Computed values

| compound | symmetry | functional | remark | E$_{form}$ [eV atom⁻¹] | observed |
|---|---|---|---|---|---|
| NbMo2ReS8 | P-6m2 | DFT-LDA | doubtful: it includes the strain energy of another functional's geometry | -0.97 | - |
| hexagonal TaReS$_2$Se$_2$ | P$\bar{6}$m2, #187 | DFT (PBEsol) | doubtful: it includes the strain energy of another functional's geometry | -0.59 | - |
| orthorhombic Nd$_2$Os$_3$Co$_2$C$_4$ | Pbam, #55 | DFT (PBE) | - | 0.50 | - |
| tetragonal CuGaBS$_4$ | I$\bar{4}$, #82 | MACE-MPA-0 (machine-learned potential) | - | -0.39 | - |
| BiSb3Se2Te4 | Imm2 | DFT (PBEsol) | - | -0.02 | - |
| orthorhombic HFeSe$_2$ | Cmcm, #63 | PET-OMat-S (machine-learned potential) | - | -0.06 | - |
| rhombohedral Ta$_2$Si$_4$C$_5$ | R$\bar{3}$m, #166 | PET-MAD-S 1.6 (machine-learned potential) | doubtful: it includes the strain energy of another functional's geometry | -0.08 | - |
| rhombohedral Cd$_5$Ga$_3$ | R$\bar{3}$m, #166 | DFT (PBEsol) | - | 0.04 | - |
| tetragonal ordered Sn$_{0.25}$Ge$_{0.75}$Se$_2$ | P$\bar{4}$, #81 | DFT (PBEsol) | - | -0.23 | - |
| Ba3MgNb2O9 | P-3m1 | DFT (PBE) | - | -2.93 | - |
| tetragonal perovskite strontium zirconium oxide | - | DFT (PBE) | doubtful | -3.29 | SrZrO3 (Pnma): formation enthalpy = -1767.3 kJ/mol (298 K) |
| tetragonal SrCaCu$_2$Se$_4$ | P4/mmm, #123 | DFT (PBE) | - | -0.94 | - |
| hexagonal Li$_8$NiSb$_3$ | P6$_3$/mcm, #193 | DFT (PBE) | - | -0.44 | - |
| tetragonal AgLi | P4/mmm, #123 | r2SCAN meta-GGA | - | -0.17 | - |
| CuPt-ordered In$_{0.5}$Ga$_{0.5}$As | R3m, #160 | SCAN | doubtful: it includes the strain energy of another functional's geometry | -0.32 | - |
| trigonal W$_2$MoReS$_8$ | P3m1, #156 | r2SCAN+rVV10 | doubtful: it includes the strain energy of another functional's geometry | -0.84 | - |